First-principles data

crystal & space group & case & functional & result \\
\hline
MgTiZnGa & Pmmm & - & PET-OMat-S (machine-learned potential) & isotropic shear modulus μ (Hill approximation) 56.94 GPa; Hill Young's modulus EH 139.2 GPa; Poisson's ratio from the Hill-averaged bulk and shear moduli 0.222; polycrystalline longitudinal sound velocity 5.514 km/s; speed of sound (shear waves, polycrystal) 3.296 km/s; Debye temperature (elastic) 427.3 K \\
CaCo2Sn2 & I4/mmm & - & HISS+SOC & DOS within ~0.2 eV of EF 0.226 states/eV per atom \\
Co2Pd2Pt3 & Imm2 & - & DFT (r2SCAN) & DOS within ~0.2 eV of EF 0.793 states/eV per atom; degree of spin polarisation around EF -50.10 %; largest on-site spin moment 2.255 Bohr magnetons \\
Ti5RuFe4 & P4/mmm & +0.8% uniaxial strain along [110] & DFT (r2SCAN) & unit cell dimension a 2.977 Å; c lattice constant 14.81 Å; crystallographic density Dx 7.136 g cm⁻³; nearest-neighbor distance averaged over all atoms 2.558 Å; shortest Ru nearest-neighbour distance 2.609 Å; maximum first-shell bond length around ruthenium 2.629 Å \\